Formula  Space group  Method  Result
Ta2NbW5  I4/mmm, #139  PET-MAD-S 1.6 (machine-learned potential)  C44 88.66 GPa; Hill-averaged Poisson ratio 0.309; speed of sound (longitudinal, polycrystalline) 4.205 km/s; transverse sound velocity vt of the polycrystalline aggregate 2.211 km/s; θD from the mean sound velocity 288.3 K
CrCo4  I4/m, #87  MEAM (force field)  C44 75.57 GPa; Hill-averaged Poisson ratio 0.348; speed of sound (longitudinal, polycrystalline) 5.707 km/s; transverse sound velocity vt of the polycrystalline aggregate 2.752 km/s; θD from the mean sound velocity 412.7 K
W4Rh5Zn  P4/mmm, #123  PET-MAD-S 1.6 (machine-learned potential)  C44 138.7 GPa; Hill-averaged Poisson ratio 0.308; speed of sound (longitudinal, polycrystalline) 5.088 km/s; transverse sound velocity vt of the polycrystalline aggregate 2.680 km/s; θD from the mean sound velocity 367.0 K
MgCu2I4  I-42m, #121  DFT-PBEsol  C44 12.74 GPa; Hill-averaged Poisson ratio 0.296; speed of sound (longitudinal, polycrystalline) 2.641 km/s; transverse sound velocity vt of the polycrystalline aggregate 1.421 km/s; θD from the mean sound velocity 150.2 K
LaPd2SbP  P4/nmm, #129  PET-OMat-S (machine-learned potential)  C44 30.43 GPa; Hill-averaged Poisson ratio 0.356; speed of sound (longitudinal, polycrystalline) 4.266 km/s; transverse sound velocity vt of the polycrystalline aggregate 2.017 km/s; θD from the mean sound velocity 246.1 K
Sb2ScAlO6  R3m, #160  DFT-r2SCAN  C44 27.84 GPa; enthalpy of mixing ΔH_mix from the R3m end members SbAlO3 and SbScO3 14.85 meV/atom; Hill-averaged Poisson ratio 0.308; speed of sound (longitudinal, polycrystalline) 5.538 km/s; transverse sound velocity vt of the polycrystalline aggregate 2.917 km/s; θD from the mean sound velocity 412.7 K
Hf2PSe  R3m, #160  PET-OMat-S (machine-learned potential)  C44 84.27 GPa; Hill-averaged Poisson ratio 0.287
ScRhPtIn  I-4m2, #119  MACE-MPA-0 (machine-learned potential)  C44 87.31 GPa; Hill-averaged Poisson ratio 0.329; speed of sound (longitudinal, polycrystalline) 4.612 km/s; transverse sound velocity vt of the polycrystalline aggregate 2.331 km/s; θD from the mean sound velocity 301.1 K